Simulation summary

Sn2OFBr (Cmme), [010]–[001] shear strain: +5.4% by PBEsol → total (electronic + ionic) dielectric constant 47.5
ordered Ge0.75Sn0.25 (P3m1) by BEEF-vdW → volume per atom 27.6 Å³/atom
TiTa3Nb2C3 (P3m1) by PET-OMat-S (machine-learned potential) → elastic constant C44 66.47 GPa, Poisson's ratio (Voigt–Reuss–Hill average) 0.307, longitudinal wave speed cL in a polycrystal 5.553 km s⁻¹, isotropic aggregate VS 2.930 km s⁻¹, Debye temperature derived from elastic moduli 405.2 K
HfTaVSi6 (P2) by PBEsol → electronic density of states near the Fermi level (within about 0.2 eV) 0.266 states/eV per atom, G_VRH 136.4 GPa, modulus of elasticity (Hill average) 324.4 GPa, Poisson's ratio (Voigt–Reuss–Hill average) 0.189, longitudinal wave speed cL in a polycrystal 6.875 km s⁻¹, isotropic aggregate VS 4.256 km s⁻¹
epsilon-Cu3Sn (Pmmn) by PET-OMAD-S (machine-learned potential) (remark: without LO-TO splitting) → highest Γ-point phonon frequency 214 cm^-1
CaCrBr5Cl (P1) by HSE06 → largest local magnetic moment (spin contribution) 2.899 Bohr magnetons
Li3H2F (Immm) by PET-MAD-S 1.6 (machine-learned potential) → formation energy -1.36 eV per atom
YScPt4Zn6 (Immm) by PBEsol → volume per atom 16.3 Å³/atom
Ni2PdO4 (Cmmm) by r²SCAN (remark: not the ground state) → volume per atom 10.7 Å³/atom
AgZnSH (R-3m), lattice fixed to that of NaZnSH by PBEsol → calculated band gap Eg 1.53 eV
La2LuSnN (P4/mmm) by TM (remark: doubtful: the cell isn't fully relaxed) → volume per atom 24.4 Å³/atom
CoPdNi4 (Cmmm), +0.75% biaxial strain in the (001) plane by r²SCAN → calculated band gap Eg 0.00 eV
Mg3Y (Pm-3m) by PBEsol (remark: without LO-TO splitting) → highest Γ-point phonon frequency 229 cm^-1
TiRhCuGa (F-43m), lattice fixed to that of TiRhCuSn by revTPSS → electronic density of states near the Fermi level (within about 0.2 eV) 0.850 states/eV per atom, mean Fermi speed 2.746 10⁵ m/s, largest local magnetic moment (spin contribution) 0.000 Bohr magnetons
GeBiTe3 (R-3), +1.5% uniaxial strain along [1-100] by LDA → calculated smallest direct gap 0.234 eV
Ta2AlC MAX phase (P63/mmc) by HSE03 → frequency of the lowest Γ-point optical mode (negative values denote imaginary frequencies) 65.24 cm^-1
YScB4 (Pmmm), periodic 1/1 multilayer by PBEsol → volume per atom 10.9 Å³/atom
BaFe2C2 (I4/mmm) by BLYP → electronic density of states near the Fermi level (within about 0.2 eV) 0.680 states/eV per atom
Ti2NbSb (P4/mmm) by optB88-vdW → formation energy -0.28 eV per atom
HfTa3Pd2Si4 (Cm) by r²SCAN → formation energy -0.68 eV per atom
InGaAsSb (R3m) by r²SCAN → volume per atom 28.9 Å³/atom
chalcostibite CuSbS2 (Pnma), -0.8% uniaxial strain along [010] by r²SCAN → calculated band gap Eg 1.03 eV [measured: unstrained CuSbS2 (Pnma): band gap 1.5 eV (approximate)]
Mg2Zn3Se4Te (R3m) by PBEsol → Debye temperature derived from elastic moduli 228.1 K
BeZnTe2 (Pmn2_1) by PET-MAD-S 1.6+D3(BJ) (machine-learned potential) → G_VRH 31.40 GPa, modulus of elasticity (Hill average) 78.46 GPa, Poisson's ratio (Voigt–Reuss–Hill average) 0.250, longitudinal wave speed cL in a polycrystal 4.144 km s⁻¹, isotropic aggregate VS 2.394 km s⁻¹, Debye temperature derived from elastic moduli 270.7 K
Rb2Al2SiGe (Amm2) by r²SCAN → highest zone-center phonon frequency of the computed cell 431.6 cm^-1
Ti5Ir (Cmmm) by PBEsol+DMFT → maximum long-time d-shell magnetic moment in the paramagnetic phase 0.228 Bohr magnetons, highest instantaneous on-site magnetic moment of the d electrons 1.686 Bohr magnetons, effective mass enhancement 1.218
Tl4SbAsBi2 (I-4) by HSE06 → electronic density of states near the Fermi level (within about 0.2 eV) 0.093 states/eV per atom
hexagonal diamond silicon, -1.5% isotropic strain within the (0001) plane by CAM-B3LYP → calculated smallest direct gap 4.829 eV, energy difference ΔE with respect to the unstrained lattice 7.714 meV/atom, average in-plane stress (σxx + σyy)/2 (tensile > 0) -4.035 GPa [measured: unstrained Si (diamond, Fd-3m): smallest direct gap 3.4 eV (approximate)]
Mo2TaVC4 (R-3m) by PBEsol (remark: without LO-TO splitting) → highest Γ-point phonon frequency 698 cm^-1
Pb3CdTe4 (C2/m) by PBEsol (remark: doubtful) → direction-averaged optical dielectric constant 27.98, zero-frequency electronic refractive index (directional average) 5.290
Cd3Hg2S3Se2 (R3m) by HISS → calculated smallest direct gap 1.148 eV
Sc2ZrGa (P4/mmm) by SevenNet-l3i5 (machine-learned potential) → G_VRH 20.06 GPa, modulus of elasticity (Hill average) 53.74 GPa, elastic constant C11 91.15 GPa, elastic constant C12 40.43 GPa, elastic constant C13 44.89 GPa, elastic constant C33 65.78 GPa